Bi2LaGaO6 in R3; r2SCAN; energy of formation -2.01 eV/atom
Pt₄GeTe₅ in R-3m, No. 166, biaxially strained by +1.2% in the (11-20) plane; PBEsol; density of states within about 0.2 eV of the Fermi level 0.477 states/eV per atom; energy relative to the unstrained cell 3.065 meV/atom; mean in-plane stress, positive in tension 1.842 GPa